Computed values

At the PBEsol level, Ti5Na2O11 (C2/m) shows a net magnetic moment of 0.00 μB per atom.
According to r2SCAN+rVV10, Li2AgB2 (R-3m) has a net magnetic moment of 0.00 μB per atom.